When the reaction O-H* + SiH2Me2 → O-SiHMe2* + H2 (first ligand exchange) on α-cristobalite SiO2(101) with 4.9 single silanols per nm² (1.63 nm² cell) is calculated with HSE06-D3(BJ)//r2SCAN+rVV10, the theoretical electronic gap of the thin slab model with its surface states prior to the reaction step is 7.75 eV, the highest occupied level of the slab relative to the vacuum level before the reaction is -9.19 eV, the energy of the slab's lowest unoccupied state relative to the vacuum level before reaction is -1.44 eV, the theoretical thin-slab band gap including surface states at the transition state is 6.59 eV, the theoretical thin-slab band gap including surface states after the reaction and removal of any gaseous product is 7.08 eV and the E_HOMO − E_vac of the slab after the reaction step with any gaseous product removed is -8.32 eV.

We ran HSE06-D3(BJ)//r2SCAN+rVV10 on the reaction Br* + H* → HBr(g) (recombinative desorption) at two top atoms that face each other across a trough (Si-Br and Ge-H) on Si(110) with all other surface sites terminated by H (1.25 nm² surface cell) (remark: its k-points omit Γ, so the gap may be too wide) and found that its theoretical electronic gap of the thin slab model with its surface states prior to the reaction step is 2.50 eV, its highest occupied level of the slab relative to the vacuum level before the reaction is -5.70 eV, its energy of the slab's lowest unoccupied state relative to the vacuum level before reaction is -3.20 eV, its theoretical thin-slab band gap including surface states after the reaction and removal of any gaseous product is 1.42 eV, its E_HOMO − E_vac of the slab after the reaction step with any gaseous product removed is -5.23 eV and its energy of the slab's lowest unoccupied state relative to the vacuum level after reaction and removal of any gas-phase product is -3.81 eV.

We ran HSE06-D3(BJ)//r2SCAN+rVV10 on the etch step (*Ge)2Ge(OH)2 + H2O(g) + H2O(g) → (*Ge)Ge(OH)3 + *GeH + H2O(g) (H2O breaking the Ge-Ge back bond, with a second H2O as the proton's relay; once the site has reacted with 1 H2O) on Ge(111), with one H on each top Ge atom (1.25 nm² cell) (remark: its k-points omit Γ, so the gap may be too wide) and found that its theoretical thin-slab bandgap (before the etch step, surface states included) is 1.88 eV, its highest occupied level of the slab relative to the vacuum level before reaction is -5.02 eV, its slab LUMO energy vs. vacuum before the reaction step is -3.14 eV, its theoretical band gap of the thin slab at the transition state, including surface states is 1.73 eV, its theoretical thin-slab band gap including surface states after the reaction step and removal of any gaseous product is 1.87 eV and its vacuum-referenced energy of the slab's highest occupied state after reaction and desorption of any volatile product is -4.98 eV.

We ran HSE06-D3(BJ)//r2SCAN+rVV10 on the etch step (*Si)2(*SiH)SiH → the surface without it + SiH2(g) (SiH2 leaving, with its neighbour's H) on Si(100)-(2×1), with one H on each dimer atom (1.18 nm² cell) (remark: its k-points omit Γ, so the gap may be too wide; the saddle covers only part of the step) and found that its theoretical band gap of the thin slab at the transition state, including surface states is 1.35 eV.

When the reaction O-H* + TiCl4 → O-TiCl3* + HCl (first ligand exchange) on hydroxylated m-HfO2(-111) with 2.3 terminal OH, 2.3 bridging OH and 2.3 H2O per nm² (1.31 nm² surface cell) is calculated with r2SCAN+rVV10 (remark: other bonds change too), the theoretical thin-slab band gap including surface states after the reaction and removal of any gaseous product is 3.22 eV.

When the etch step COF2(g) → COF (on 1 Al and 1 O) + F (on 1 Al), with the surface's Al-Al, Al-O and Al-O parted (COF2 breaking its C-F bond) on α-Al2O3 (0001) surface without adsorbates (1.37 nm² supercell) is calculated with HSE06-D3(BJ)//r2SCAN+rVV10, the theoretical thin-slab bandgap (before the etch step, surface states included) is 6.16 eV, the highest occupied level of the slab relative to the vacuum level before reaction is -7.43 eV, the slab LUMO energy vs. vacuum before the reaction step is -1.28 eV, the theoretical band gap of the thin slab at the transition state, including surface states is 5.90 eV and the theoretical gap between the highest occupied and lowest unoccupied levels of the thin slab with adsorbed products, including surface states is 6.03 eV.

When the etch step *Ga + *NH2 + HF(g) + H2O(g) → *Ga-F + H2O(g) + NH3(g) (HF turning NH2 into NH3, with H2O as the proton's relay) on (10-10)-oriented GaN with one Ga–NH2 bond per surface Ga and one N–H bond per surface N (0.99 nm² supercell) is calculated with HSE06-D3(BJ)//r2SCAN+rVV10, the theoretical thin-slab bandgap (before the etch step, surface states included) is 3.57 eV, the highest occupied level of the slab relative to the vacuum level before reaction is -5.74 eV, the slab LUMO energy vs. vacuum before the reaction step is -2.17 eV, the theoretical thin-slab band gap including surface states after the reaction step and removal of any gaseous product is 3.57 eV, the vacuum-referenced energy of the slab's highest occupied state after reaction and desorption of any volatile product is -6.01 eV and the lowest unoccupied energy level of the slab relative to vacuum after the reaction step and removal of any gaseous product is -2.43 eV.

When the reaction N-SiF3* + NH3 → N-SiF2(NH2)* + HF (co-reactant's ligand exchange; following N-H* + SiF4 → N-SiF3* + HF; the grafted Si is bonded to one NH of the surface) on NH2/NH-terminated β-Si3N4(0001) (6.0 and 6.0 nm⁻², respectively) (1.50 nm² surface cell) is calculated with HSE06-D3(BJ)//r2SCAN+rVV10, the theoretical electronic gap of the thin slab model with its surface states prior to the reaction step is 4.50 eV, the highest occupied level of the slab relative to the vacuum level before the reaction is -5.44 eV, the energy of the slab's lowest unoccupied state relative to the vacuum level before reaction is -0.94 eV, the theoretical thin-slab band gap including surface states after the reaction and removal of any gaseous product is 4.47 eV, the E_HOMO − E_vac of the slab after the reaction step with any gaseous product removed is -5.39 eV and the energy of the slab's lowest unoccupied state relative to the vacuum level after reaction and removal of any gas-phase product is -0.92 eV.

We ran HSE06-D3(BJ)//r2SCAN+rVV10 on the etch step (*O)2Si(OH)2 + H2O(g) → (*O)Si(OH)3 + *OH (H2O breaking the Si-O back bond; once the site has reacted with 1 H2O) on Si2N2O (amorphous, surface groups per nm²: 1.7 NH2, 3.4 OH, 3.4 NH) (initial coordination shell of the reacting Si: 4 O at 1.60, 1.63, 1.63 and 1.63 Å, scissile bond 1.60 Å, supercell area 1.18 nm²) (remark: one patch of a glass that a learned potential made; one site of one small amorphous model; the surface is metastable, as it has a lower form) and found that its theoretical thin-slab bandgap (before the etch step, surface states included) is 5.28 eV, its highest occupied level of the slab relative to the vacuum level before reaction is -6.56 eV, its slab LUMO energy vs. vacuum before the reaction step is -1.28 eV and its theoretical band gap of the thin slab at the transition state, including surface states is 5.27 eV.

We ran HSE06-D3(BJ)//r2SCAN+rVV10 on the etch step *ZrF4 + HCl(g) → *ZrF4-Cl + H (on 1 O), where Cl is shared with Zr (HCl splitting its H-Cl bond) on fluorinated m-ZrO2 (-111) surface with 18.0 F per nm² (one Zr whose initial neighbour distances are O 1.97, O 1.99, O 2.24, F 2.02, F 2.07, F 2.16, F 2.36 Å, in a 1.33 nm² cell) (remark: the product is barely a minimum; the surface is metastable, as it has a lower form) and found that its theoretical gap between the highest occupied and lowest unoccupied levels of the thin slab with adsorbed products, including surface states is 4.77 eV.